Simulation summary

| Formula | System | Theory | Remark | Result |
|---|---|---|---|---|
| clean Al(111) | reaction AlHMe2 → AlMe2* + H* (dissociative adsorption), 1.10 nm² cell | RPBE//r2SCAN+rVV10 | r2SCAN+rVV10 missed its lab check on barriers | forward reaction barrier from the adsorbed state 0.65 eV; ΔE_TS with reactants at infinite separation as reference 0.14 eV; barrier for the reverse reaction 0.05 eV |
| thermal ALD of Ir on Ir(111) from Ir(hfac)(CO)2, then H2O2 | doses: 10 Pa for 2 s then 100 Pa for 10 s, with 5 s purges, hfac: hexafluoroacetylacetonate | a mean-field microkinetic model on rev-vdW-DF2 (worse than guessing on published processes) | this model missed its lab check; the model has no sink for the precursor's carbon, so any that stays limits growth; the precursor may go on decomposing, so the real window may end far lower; the film may be impure | bottom of the ALD process temperature window, scan of 50–400 °C 250 °C |
| gas-phase dissociation CrO2(OEt)2⁺ → CrO2(OEt) + OEt⁺ (rearranged) | - | ωB97M-V//ωB97X-D3(BJ) | not checked against measurements; the double hybrid and the other functionals disagree; the ion is at best metastable | 0 K dissociation energy -0.71 eV |
| non-crystalline Ga-Zn oxide of metal composition Ga:Zn = 1:2 | Zn atom (bonded to 4 O; 3.97 Å from the defect) at an O vacancy (charge 0; the missing O was bonded to 1 Ga and 2 Zn; nearest metals Zn at 1.6 Å, Zn at 1.6 Å, Ga at 1.6 Å, Zn at 3.3 Å and Zn at 3.4 Å) | LAK on r2SCAN geometries | such values missed their lab check; a learned potential made the glass | electric quadrupole interaction constant C_Q(⁶⁷Zn) -27.6 MHz |